formula & space group & case & method & remark & result \\
\hline
CaIrAs & P-6m2 & - & rMS-RPBEl & - & formation enthalpy -0.6 eV/atom \\
γ'-MoC & - & - & HSE06 hybrid DFT & without LO-TO splitting & highest phonon wavenumber at q = 0 (without LO–TO splitting) 726 cm⁻¹ \\
Ca2SrTe2Se & #12 & - & DFT (PBEsol) & doubtful: it relaxed to a cell whose proportions differ from the given one's by over 8% & bulk modulus K 42 GPa \\
ScY3Mg2 & #123 & -1.5% uniaxial strain along [100] & PET-OMAD-S (machine-learned potential) & without LO-TO splitting & highest phonon wavenumber at q = 0 (without LO–TO splitting) 219 cm⁻¹ \\
Zr2TaRu6Al3 & Cmmm & - & mBEEF & doubtful: it includes the strain energy of another functional's geometry & formation enthalpy -0.8 eV/atom \\
GaAlN2 & P2/m & - & HSE06 hybrid DFT & - & theoretical minimum vertical band gap 3.845 eV \\
CuPt2Ti & #139 & - & PET-OMAD-S (machine-learned potential) & - & cell volume per atom 14 Å^3/atom \\
Hg2CdTe3 & Imm2 & - & mBEEF & - & cell volume per atom 35 Å^3/atom \\
TiHf3N4Br4 & #6 & - & GLLB-SC & - & theoretical Eg 2.5 eV \\
Ag2La2Sr2Se3S3 & #8 & - & r2SCAN meta-GGA & - & formation enthalpy -1.8 eV/atom \\
ZnO2 & #205 & -0.5% biaxial strain in the (110) plane & r2SCAN meta-GGA & - & theoretical minimum vertical band gap 3.029 eV \\
Be2CdS2Se & #21 & - & r2SCAN meta-GGA & - & ρ_calc 4.431 g/cm^3; average nearest-neighbor distance 2.248 angstrom; unit cell dimension a 3.498 angstrom; lattice constant b 6.806 angstrom; lattice parameter c 8.610 angstrom; mean bond length between the Be site and its 2 nearest neighbours 2.146 angstrom \\